OSG (SiCOH) with two methyl groups per three Si atoms (modeled as Si₂₇C₁₈O₄₅H₅₄), one HF molecule by transition-state theory on PBE0-D3(BJ) on r2SCAN+rVV10 geometries (remark: not checked against measurements; the glass is a bond-switching model; may hold only below about 10^3 Pa; uncertain by an order of magnitude or more; a real film may be far more permeable; in some cells what the saddle joins is unconfirmed, or a lower path may be missing, or the top is approximate, as no saddle converged, or the gas only turns or shifts at the saddle, or one of the path's saddles is unconfirmed, so the barrier may be too low) → log10 P (P in mol m⁻¹ s⁻¹ Pa⁻¹, dilute gas, 25 °C, median of 5 cells) -11.4
non-crystalline silicon oxycarbide containing 9 atom % C but no H (simulation cell Si₄₂C₁₀O₆₄), one Kr atom, single-cell bottleneck in a ring containing 9 silicon and 9 oxygen atoms, center-to-nearest-atom distance 2.46 Å in the pristine glass, closest approach 2.66 Å between Kr and O by transition-state theory on r2SCAN+rVV10 (remark: not checked against measurements; the glass is a bond-switching model; uncertain by an order of magnitude or more; a real film may be far more permeable) → log₁₀ gas permeability in mol·m/(m²·s·Pa), that cell, dilute limit, 200 °C -23.7, log₁₀ gas permeability in mol·m/(m²·s·Pa), that cell, dilute limit, 400 °C -20.9, log₁₀ gas permeability in mol·m/(m²·s·Pa), that cell, dilute limit, 900 °C -18.0
a-SiC:H (42 at.% H, Si₄₀C₄₄H₆₀), one Ne atom, at the limiting aperture of a single model cell, centered 1.37 Å from the closest atom of the undeformed glass, with a nearest contact of 2.03 Å from diffusant Ne to network H by transition-state theory on r2SCAN+rVV10 (remark: not checked against measurements; the glass is a bond-switching model; uncertain by an order of magnitude or more; a real film may be far more permeable) → log₁₀ gas permeability in mol·m/(m²·s·Pa), that cell, dilute limit, 25 °C -20.2, log₁₀ gas permeability in mol·m/(m²·s·Pa), that cell, dilute limit, 200 °C -17.8, log₁₀ gas permeability in mol·m/(m²·s·Pa), that cell, dilute limit, 400 °C -16.5
bond-switching model of amorphous SiO₂ at normal density, one NH3 molecule by transition-state theory on PBE0-D3(BJ) on r2SCAN+rVV10 geometries (remark: not checked against measurements; the glass is a bond-switching model; may hold only below about 10^1 Pa; uncertain by an order of magnitude or more; a real film may be far more permeable; in some cells a lower path may be missing) → log10 P (P in mol m⁻¹ s⁻¹ Pa⁻¹, dilute gas, 25 °C, median of 5 cells) -24.8
a-SiCN:H with 21 at.% H (modeled as Si₄₆N₃₂C₂₆H₂₈), one CH4 molecule, at the bottleneck of one cell, ring of 11 Si, 5 C and 6 N atoms, centered 1.82 Å from the nearest atom of the unperturbed glass, shortest contact H–H 1.73 Å by transition-state theory on r2SCAN+rVV10 (remark: not checked against measurements; the glass is a bond-switching model; for the intact gas, which may also react with the glass; uncertain by an order of magnitude or more; a real film may be far more permeable) → log₁₀ gas permeability in mol·m/(m²·s·Pa), that cell, dilute limit, 25 °C -33.6, log₁₀ gas permeability in mol·m/(m²·s·Pa), that cell, dilute limit, 200 °C -26.8, log₁₀ gas permeability in mol·m/(m²·s·Pa), that cell, dilute limit, 400 °C -23.3
amorphous organosilicate dielectric (SiCOH) averaging 0.33 methyl groups per silicon atom (simulated as Si₃₀C₁₀O₅₅H₃₀), one HF molecule, at the limiting aperture of a single model cell, centered 2.5 Å from the closest atom of the undeformed glass, with a nearest contact of 2.26 Å from diffusant H to network O by transition-state theory on r2SCAN+rVV10 (remark: not checked against measurements; the glass is a bond-switching model; may hold only below about 10^3 Pa; a lower path may be missing; uncertain by an order of magnitude or more; a real film may be far more permeable) → log₁₀ gas permeability in mol·m/(m²·s·Pa), that cell, dilute limit, 25 °C -9.4
glassy ZrO₂, one He atom by transition-state theory on r2SCAN+rVV10 (remark: not checked against measurements; a learned potential made the glass; uncertain by an order of magnitude or more; a real film may be far more permeable) → log10 P (P in mol m⁻¹ s⁻¹ Pa⁻¹, dilute gas, 25 °C, median of 5 cells) -46.7, log10 P (P in mol m⁻¹ s⁻¹ Pa⁻¹, dilute gas, 200 °C, median of 5 cells) -34.4, log10 P (P in mol m⁻¹ s⁻¹ Pa⁻¹, dilute gas, 400 °C, median of 5 cells) -28.1
glassy Si₂N₂O, one H2O molecule by transition-state theory on r2SCAN on r2SCAN+rVV10 geometries (remark: not checked against measurements; a learned potential made the glass; for the intact gas, which may also react with the glass; uncertain by an order of magnitude or more; a real film may be far more permeable; in some cells the gas reacts beyond the saddle) → log10 P (P in mol m⁻¹ s⁻¹ Pa⁻¹, dilute gas, 200 °C, median of 5 cells) -48.8, log10 P (P in mol m⁻¹ s⁻¹ Pa⁻¹, dilute gas, 400 °C, median of 5 cells) -39.2, log10 P (P in mol m⁻¹ s⁻¹ Pa⁻¹, dilute gas, 900 °C, median of 5 cells) -29.5
fluorinated silicate glass (SiOF) containing 7 at.% F (Si₃₆F₈O₆₈ cell), one Ar atom, single-cell bottleneck in a ring containing 11 silicon and 11 oxygen atoms, center-to-nearest-atom distance 2.1 Å in the pristine glass, closest approach 2.78 Å between Ar and O by transition-state theory on r2SCAN+rVV10 (remark: not checked against measurements; the glass is a bond-switching model; uncertain by an order of magnitude or more; a real film may be far more permeable) → log₁₀ gas permeability in mol·m/(m²·s·Pa), that cell, dilute limit, 200 °C -21.0, log₁₀ gas permeability in mol·m/(m²·s·Pa), that cell, dilute limit, 400 °C -18.9, log₁₀ gas permeability in mol·m/(m²·s·Pa), that cell, dilute limit, 900 °C -16.7
a-SiCN:H with 39 at.% H (modeled as Si₃₆N₂₂C₂₈H₅₄), one CO2 molecule, migration bottleneck in a single cell, within a ring of 12 Si, 5 C and 7 N, nearest atom of the unperturbed glass 1.79 Å from the center, O–H the shortest contact at 1.99 Å by transition-state theory on r2SCAN+rVV10 (remark: not checked against measurements; the glass is a bond-switching model; for the intact gas, which may also react with the glass; uncertain by an order of magnitude or more; a real film may be far more permeable) → log₁₀ gas permeability in mol·m/(m²·s·Pa), that cell, dilute limit, 200 °C -28.6, log₁₀ gas permeability in mol·m/(m²·s·Pa), that cell, dilute limit, 400 °C -24.8
a-Si:H supercell of composition H₁₂Si₁₀₈ (hydrogen atomic fraction 10%), one Ne atom by transition-state theory on r2SCAN+rVV10 (remark: not checked against measurements; a learned potential made the glass; uncertain by an order of magnitude or more; a real film may be far more permeable; in some cells the top is approximate, as no saddle converged) → log10 P (P in mol m⁻¹ s⁻¹ Pa⁻¹, dilute gas, 25 °C, median of 5 cells) -49.9, log10 P (P in mol m⁻¹ s⁻¹ Pa⁻¹, dilute gas, 200 °C, median of 5 cells) -36.7, log10 P (P in mol m⁻¹ s⁻¹ Pa⁻¹, dilute gas, 400 °C, median of 5 cells) -30.0
glassy Si₃N₄, one Ar atom, passing through the bottleneck of one cell (ring of 6 Si and 6 N), centred 1.08 Å from the nearest atom of the undeformed glass, tightest contact Ar to Si at 2.13 Å by transition-state theory on r2SCAN+rVV10 (remark: not checked against measurements; a learned potential made the glass; bonds of the glass change; uncertain by an order of magnitude or more; a real film may be far more permeable) → log₁₀ gas permeability in mol·m/(m²·s·Pa), that cell, dilute limit, 25 °C -135.8, log₁₀ gas permeability in mol·m/(m²·s·Pa), that cell, dilute limit, 200 °C -91.0, log₁₀ gas permeability in mol·m/(m²·s·Pa), that cell, dilute limit, 400 °C -68.2, log₁₀ gas permeability in mol·m/(m²·s·Pa), that cell, dilute limit, 900 °C -45.3